Calculated properties

Compound & Symmetry & Theory & DD-r2SCANH minimum direct gap minus fundamental gap [eV] \\
\hline
Br2 O11 Te4 Zr2 & P-1, No. 2 & DD-r2SCANH with spin-orbit coupling & 0.12 \\
Zn3SeS2 & Pmn21 & DD-r2SCANH with spin-orbit coupling & 0.00 \\
KBr3 & Pbca & DD-r2SCANH with spin-orbit coupling & 0.03 \\
K2NbO3(OH) & Pm & DD-r2SCANH with spin-orbit coupling & 0.00 \\
molybdenum ditelluride & P63/mmc, No. 194 & DD-r2SCANH with spin-orbit coupling & 0.40 \\
B2 O6 Sn3 & R-3c, No. 167 & DD-r2SCANH with spin-orbit coupling & 0.14 \\
sodium calcium iridium hydride NaCaIrH6 & F-43m, No. 216 & DD-r2SCANH with spin-orbit coupling & 0.06 \\
lithium hafnium bromide Li2HfBr6 & C2/m, No. 12 & DD-r2SCANH with spin-orbit coupling & 0.04 \\
lithium zinc indium phosphide Li2Zn2In3P5 & I-4m2, No. 119 & DD-r2SCANH with spin-orbit coupling & 0.00 \\
Cu2ZnSiS4 & Pmn21 & DD-r2SCANH with spin-orbit coupling & 0.00 \\
cotunnite (PbCl2) & Pnma & DD-r2SCANH with spin-orbit coupling & 0.17 \\
MgIn2F4 & I4/mmm & DD-r2SCANH with spin-orbit coupling & 0.06 \\